Simulation summary

gaseous SnEtCl, name: chloro(ethyl)tin | binary-encounter-Bethe (BEB) theory on G0W0 levels//ωB97X-D3(BJ) (remark: not checked against measurements) | electron-impact ionization rate coefficient (Maxwellian electrons, kT = 2 eV) 6e-16 m³/s | electron-impact ionization rate coefficient (Maxwellian electrons, kT = 3 eV) 4.2e-15 m³/s | electron-impact ionization rate coefficient (Maxwellian electrons, kT = 5 eV) 2.5e-14 m³/s | electron-impact ionization rate coefficient (Maxwellian electrons, kT = 10 eV) 1.1e-13 m³/s
gaseous Al(iPr)Cl2, name: dichloro(isopropyl)aluminium | binary-encounter-Bethe (BEB) theory on G0W0 levels//ωB97X-D3(BJ) (remark: not checked against measurements) | electron-impact ionization rate coefficient (Maxwellian electrons, kT = 2 eV) 3.2e-16 m³/s | electron-impact ionization rate coefficient (Maxwellian electrons, kT = 3 eV) 3.1e-15 m³/s | electron-impact ionization rate coefficient (Maxwellian electrons, kT = 5 eV) 2.3e-14 m³/s | electron-impact ionization rate coefficient (Maxwellian electrons, kT = 10 eV) 1.3e-13 m³/s
gaseous SbF2Br, name: bromodifluoroantimony | binary-encounter-Bethe (BEB) theory on G0W0 levels//ωB97X-D3(BJ) (remark: not checked against measurements) | electron-impact ionization rate coefficient (Maxwellian electrons, kT = 2 eV) 1.8e-16 m³/s | electron-impact ionization rate coefficient (Maxwellian electrons, kT = 3 eV) 1.7e-15 m³/s | electron-impact ionization rate coefficient (Maxwellian electrons, kT = 5 eV) 1.2e-14 m³/s | electron-impact ionization rate coefficient (Maxwellian electrons, kT = 10 eV) 6.6e-14 m³/s
gaseous B(iPr)Cl2, name: dichloro(isopropyl)borane | binary-encounter-Bethe (BEB) theory on G0W0 levels//ωB97X-D3(BJ) (remark: not checked against measurements) | electron-impact ionization rate coefficient (Maxwellian electrons, kT = 2 eV) 2.5e-16 m³/s | electron-impact ionization rate coefficient (Maxwellian electrons, kT = 3 eV) 2.6e-15 m³/s | electron-impact ionization rate coefficient (Maxwellian electrons, kT = 5 eV) 2e-14 m³/s | electron-impact ionization rate coefficient (Maxwellian electrons, kT = 10 eV) 1.1e-13 m³/s
gaseous TiCp2Cl2, name: dichlorobis(cyclopentadienyl)titanium | binary-encounter-Bethe (BEB) theory on G0W0 levels//ωB97X-D3(BJ) (remark: not checked against measurements) | electron-impact ionization rate coefficient (Maxwellian electrons, kT = 2 eV) 1.3e-15 m³/s | electron-impact ionization rate coefficient (Maxwellian electrons, kT = 3 eV) 9.4e-15 m³/s | electron-impact ionization rate coefficient (Maxwellian electrons, kT = 5 eV) 5.5e-14 m³/s | electron-impact ionization rate coefficient (Maxwellian electrons, kT = 10 eV) 2.6e-13 m³/s
gaseous Ta(NtBu)(OH)2, name: (tert-butylimido)dihydroxotantalum | binary-encounter-Bethe (BEB) theory on G0W0 levels//ωB97X-D3(BJ) (remark: not checked against measurements) | electron-impact ionization rate coefficient (Maxwellian electrons, kT = 2 eV) 9.4e-16 m³/s | electron-impact ionization rate coefficient (Maxwellian electrons, kT = 3 eV) 6.2e-15 m³/s | electron-impact ionization rate coefficient (Maxwellian electrons, kT = 5 eV) 3.6e-14 m³/s | electron-impact ionization rate coefficient (Maxwellian electrons, kT = 10 eV) 1.7e-13 m³/s
gaseous InH2(tBu), name: (tert-butyl)dihydridoindium | binary-encounter-Bethe (BEB) theory on G0W0 levels//ωB97X-D3(BJ) (remark: not checked against measurements) | electron-impact ionization rate coefficient (Maxwellian electrons, kT = 2 eV) 5.3e-16 m³/s | electron-impact ionization rate coefficient (Maxwellian electrons, kT = 3 eV) 4e-15 m³/s | electron-impact ionization rate coefficient (Maxwellian electrons, kT = 5 eV) 2.5e-14 m³/s | electron-impact ionization rate coefficient (Maxwellian electrons, kT = 10 eV) 1.2e-13 m³/s
gaseous CH2FCN, name: fluoroacetonitrile | binary-encounter-Bethe (BEB) theory on G0W0 levels//ωB97X-D3(BJ) (remark: not checked against measurements) | electron-impact ionization rate coefficient (Maxwellian electrons, kT = 2 eV) 3.8e-17 m³/s | electron-impact ionization rate coefficient (Maxwellian electrons, kT = 3 eV) 5.1e-16 m³/s | electron-impact ionization rate coefficient (Maxwellian electrons, kT = 5 eV) 4.9e-15 m³/s | electron-impact ionization rate coefficient (Maxwellian electrons, kT = 10 eV) 3.3e-14 m³/s
gaseous PtMe, name: methylplatinum | binary-encounter-Bethe (BEB) theory on G0W0 levels//ωB97X-D3(BJ) (remark: not checked against measurements) | electron-impact ionization rate coefficient (Maxwellian electrons, kT = 2 eV) 7.9e-16 m³/s | electron-impact ionization rate coefficient (Maxwellian electrons, kT = 3 eV) 4.9e-15 m³/s | electron-impact ionization rate coefficient (Maxwellian electrons, kT = 5 eV) 2.5e-14 m³/s | electron-impact ionization rate coefficient (Maxwellian electrons, kT = 10 eV) 1e-13 m³/s
gaseous tBuI, name: tert-butyl iodide | binary-encounter-Bethe (BEB) theory on G0W0 levels//ωB97X-D3(BJ) (remark: not checked against measurements) | electron-impact ionization rate coefficient (Maxwellian electrons, kT = 2 eV) 6.7e-16 m³/s | electron-impact ionization rate coefficient (Maxwellian electrons, kT = 3 eV) 4.8e-15 m³/s | electron-impact ionization rate coefficient (Maxwellian electrons, kT = 5 eV) 2.8e-14 m³/s | electron-impact ionization rate coefficient (Maxwellian electrons, kT = 10 eV) 1.3e-13 m³/s
gaseous Ru(C2H4)(CO)3, name: tricarbonyl(ethylene)ruthenium | binary-encounter-Bethe (BEB) theory on G0W0 levels//ωB97X-D3(BJ) (remark: not checked against measurements) | electron-impact ionization rate coefficient (Maxwellian electrons, kT = 2 eV) 8.2e-16 m³/s | electron-impact ionization rate coefficient (Maxwellian electrons, kT = 3 eV) 5.2e-15 m³/s | electron-impact ionization rate coefficient (Maxwellian electrons, kT = 5 eV) 2.9e-14 m³/s | electron-impact ionization rate coefficient (Maxwellian electrons, kT = 10 eV) 1.4e-13 m³/s
gaseous Hf(NMe2)2(OiPr), name: bis(dimethylamido)(isopropoxo)hafnium | binary-encounter-Bethe (BEB) theory on G0W0 levels//ωB97X-D3(BJ) (remark: not checked against measurements) | electron-impact ionization rate coefficient (Maxwellian electrons, kT = 2 eV) 2.5e-15 m³/s | electron-impact ionization rate coefficient (Maxwellian electrons, kT = 3 eV) 1.2e-14 m³/s | electron-impact ionization rate coefficient (Maxwellian electrons, kT = 5 eV) 5.9e-14 m³/s | electron-impact ionization rate coefficient (Maxwellian electrons, kT = 10 eV) 2.6e-13 m³/s
gaseous PI2, name: phosphorus diiodide | binary-encounter-Bethe (BEB) theory on G0W0 levels//ωB97X-D3(BJ) (remark: not checked against measurements) | electron-impact ionization rate coefficient (Maxwellian electrons, kT = 2 eV) 9.2e-16 m³/s | electron-impact ionization rate coefficient (Maxwellian electrons, kT = 3 eV) 6.3e-15 m³/s | electron-impact ionization rate coefficient (Maxwellian electrons, kT = 5 eV) 3.4e-14 m³/s | electron-impact ionization rate coefficient (Maxwellian electrons, kT = 10 eV) 1.4e-13 m³/s
gaseous TiF2(NMe2), name: (dimethylamido)difluorotitanium | binary-encounter-Bethe (BEB) theory on Hartree-Fock orbitals with an ωB97M-V threshold (remark: not checked against measurements) | electron-impact ionization rate coefficient (Maxwellian electrons, kT = 2 eV) 2.7e-16 m³/s
gaseous AsOF2, name: difluorooxoarsenic | binary-encounter-Bethe (BEB) theory on G0W0 levels//ωB97X-D3(BJ) (remark: not checked against measurements) | electron-impact ionization rate coefficient (Maxwellian electrons, kT = 2 eV) 3.8e-17 m³/s | electron-impact ionization rate coefficient (Maxwellian electrons, kT = 3 eV) 5e-16 m³/s | electron-impact ionization rate coefficient (Maxwellian electrons, kT = 5 eV) 4.7e-15 m³/s | electron-impact ionization rate coefficient (Maxwellian electrons, kT = 10 eV) 3.3e-14 m³/s
gaseous SnMe3(NiPr2), name: (diisopropylamido)trimethyltin | binary-encounter-Bethe (BEB) theory on Hartree-Fock orbitals with an ωB97M-V threshold (remark: not checked against measurements) | electron-impact ionization rate coefficient (Maxwellian electrons, kT = 2 eV) 9.8e-16 m³/s | electron-impact ionization rate coefficient (Maxwellian electrons, kT = 3 eV) 6.5e-15 m³/s | electron-impact ionization rate coefficient (Maxwellian electrons, kT = 5 eV) 4e-14 m³/s | electron-impact ionization rate coefficient (Maxwellian electrons, kT = 10 eV) 2.1e-13 m³/s
gaseous VHEt3, name: triethylhydridovanadium | binary-encounter-Bethe (BEB) theory on G0W0 levels//ωB97X-D3(BJ) (remark: not checked against measurements) | electron-impact ionization rate coefficient (Maxwellian electrons, kT = 2 eV) 7.5e-16 m³/s | electron-impact ionization rate coefficient (Maxwellian electrons, kT = 3 eV) 5.6e-15 m³/s | electron-impact ionization rate coefficient (Maxwellian electrons, kT = 5 eV) 3.4e-14 m³/s | electron-impact ionization rate coefficient (Maxwellian electrons, kT = 10 eV) 1.7e-13 m³/s
gaseous W(NH2)3, name: triamidotungsten | binary-encounter-Bethe (BEB) theory on G0W0 levels//ωB97X-D3(BJ) (remark: not checked against measurements) | electron-impact ionization rate coefficient (Maxwellian electrons, kT = 2 eV) 1.3e-15 m³/s | electron-impact ionization rate coefficient (Maxwellian electrons, kT = 3 eV) 7e-15 m³/s | electron-impact ionization rate coefficient (Maxwellian electrons, kT = 5 eV) 3.3e-14 m³/s | electron-impact ionization rate coefficient (Maxwellian electrons, kT = 10 eV) 1.3e-13 m³/s
gaseous NbCl5(PMe3), name: pentachloro(trimethylphosphine)niobium | binary-encounter-Bethe (BEB) theory on Hartree-Fock orbitals with an ωB97M-V threshold (remark: not checked against measurements) | electron-impact ionization rate coefficient (Maxwellian electrons, kT = 2 eV) 4.9e-16 m³/s | electron-impact ionization rate coefficient (Maxwellian electrons, kT = 3 eV) 4.7e-15 m³/s | electron-impact ionization rate coefficient (Maxwellian electrons, kT = 5 eV) 3.5e-14 m³/s | electron-impact ionization rate coefficient (Maxwellian electrons, kT = 10 eV) 2e-13 m³/s
gaseous PMe2(OtBu), name: (tert-butoxy)dimethylphosphine | binary-encounter-Bethe (BEB) theory on G0W0 levels//ωB97X-D3(BJ) (remark: not checked against measurements) | electron-impact ionization rate coefficient (Maxwellian electrons, kT = 2 eV) 6.2e-16 m³/s | electron-impact ionization rate coefficient (Maxwellian electrons, kT = 3 eV) 4.8e-15 m³/s | electron-impact ionization rate coefficient (Maxwellian electrons, kT = 5 eV) 3.1e-14 m³/s | electron-impact ionization rate coefficient (Maxwellian electrons, kT = 10 eV) 1.6e-13 m³/s
gaseous W(CO)3(PH3), name: tricarbonyl(phosphine)tungsten | binary-encounter-Bethe (BEB) theory on G0W0 levels//ωB97X-D3(BJ) (remark: not checked against measurements) | electron-impact ionization rate coefficient (Maxwellian electrons, kT = 2 eV) 1.6e-15 m³/s | electron-impact ionization rate coefficient (Maxwellian electrons, kT = 3 eV) 8.4e-15 m³/s | electron-impact ionization rate coefficient (Maxwellian electrons, kT = 5 eV) 3.9e-14 m³/s | electron-impact ionization rate coefficient (Maxwellian electrons, kT = 10 eV) 1.7e-13 m³/s
gaseous Ti(NMe2)2(OH), name: bis(dimethylamido)(hydroxo)titanium | binary-encounter-Bethe (BEB) theory on Hartree-Fock orbitals with an ωB97M-V threshold (remark: not checked against measurements) | electron-impact ionization rate coefficient (Maxwellian electrons, kT = 2 eV) 8.2e-16 m³/s | electron-impact ionization rate coefficient (Maxwellian electrons, kT = 3 eV) 5e-15 m³/s
gaseous GeH(NH2)3, name: triaminogermane | binary-encounter-Bethe (BEB) theory on G0W0 levels//ωB97X-D3(BJ) (remark: not checked against measurements) | electron-impact ionization rate coefficient (Maxwellian electrons, kT = 2 eV) 3.6e-16 m³/s | electron-impact ionization rate coefficient (Maxwellian electrons, kT = 3 eV) 2.8e-15 m³/s | electron-impact ionization rate coefficient (Maxwellian electrons, kT = 5 eV) 1.7e-14 m³/s | electron-impact ionization rate coefficient (Maxwellian electrons, kT = 10 eV) 8.7e-14 m³/s
gaseous IrI(CO)2, name: dicarbonyliodoiridium | binary-encounter-Bethe (BEB) theory on G0W0 levels//ωB97X-D3(BJ) (remark: not checked against measurements) | electron-impact ionization rate coefficient (Maxwellian electrons, kT = 2 eV) 7.1e-16 m³/s | electron-impact ionization rate coefficient (Maxwellian electrons, kT = 3 eV) 5e-15 m³/s | electron-impact ionization rate coefficient (Maxwellian electrons, kT = 5 eV) 2.9e-14 m³/s | electron-impact ionization rate coefficient (Maxwellian electrons, kT = 10 eV) 1.3e-13 m³/s
gaseous ZrCl4(CO), name: carbonyltetrachlorozirconium | binary-encounter-Bethe (BEB) theory on G0W0 levels//ωB97X-D3(BJ) (remark: not checked against measurements) | electron-impact ionization rate coefficient (Maxwellian electrons, kT = 2 eV) 3.1e-16 m³/s | electron-impact ionization rate coefficient (Maxwellian electrons, kT = 3 eV) 3.3e-15 m³/s | electron-impact ionization rate coefficient (Maxwellian electrons, kT = 5 eV) 2.5e-14 m³/s | electron-impact ionization rate coefficient (Maxwellian electrons, kT = 10 eV) 1.4e-13 m³/s
gaseous Sn(OtBu)3, name: tris(tert-butoxo)tin | binary-encounter-Bethe (BEB) theory on G0W0 levels//ωB97X-D3(BJ) (remark: not checked against measurements) | electron-impact ionization rate coefficient (Maxwellian electrons, kT = 2 eV) 9.4e-16 m³/s | electron-impact ionization rate coefficient (Maxwellian electrons, kT = 3 eV) 8.1e-15 m³/s | electron-impact ionization rate coefficient (Maxwellian electrons, kT = 5 eV) 5.5e-14 m³/s | electron-impact ionization rate coefficient (Maxwellian electrons, kT = 10 eV) 3e-13 m³/s
gaseous S2F10, name: disulfur decafluoride | binary-encounter-Bethe (BEB) theory on G0W0 levels//ωB97X-D3(BJ) (remark: not checked against measurements) | electron-impact ionization rate coefficient (Maxwellian electrons, kT = 2 eV) 2.5e-17 m³/s | electron-impact ionization rate coefficient (Maxwellian electrons, kT = 3 eV) 4.8e-16 m³/s | electron-impact ionization rate coefficient (Maxwellian electrons, kT = 5 eV) 6.4e-15 m³/s | electron-impact ionization rate coefficient (Maxwellian electrons, kT = 10 eV) 5.8e-14 m³/s
gaseous B(O)H, name: hydridooxoboron | binary-encounter-Bethe (BEB) theory on G0W0 levels//ωB97X-D3(BJ) (remark: not checked against measurements) | electron-impact ionization rate coefficient (Maxwellian electrons, kT = 2 eV) 2.1e-17 m³/s | electron-impact ionization rate coefficient (Maxwellian electrons, kT = 3 eV) 2.9e-16 m³/s | electron-impact ionization rate coefficient (Maxwellian electrons, kT = 5 eV) 2.8e-15 m³/s | electron-impact ionization rate coefficient (Maxwellian electrons, kT = 10 eV) 1.9e-14 m³/s
gaseous BHF2, name: difluoroborane | binary-encounter-Bethe (BEB) theory on G0W0 levels//ωB97X-D3(BJ) (remark: not checked against measurements) | electron-impact ionization rate coefficient (Maxwellian electrons, kT = 2 eV) 8.8e-18 m³/s | electron-impact ionization rate coefficient (Maxwellian electrons, kT = 3 eV) 1.6e-16 m³/s | electron-impact ionization rate coefficient (Maxwellian electrons, kT = 5 eV) 2e-15 m³/s | electron-impact ionization rate coefficient (Maxwellian electrons, kT = 10 eV) 1.7e-14 m³/s